DFT results

SnSi₇ [#146] by PBEsol (remark: without LO-TO splitting) -> highest optical phonon frequency at Γ 471 cm⁻¹
KGeO6I [P312] by optB88-vdW -> ΔHf -1.04 eV per atom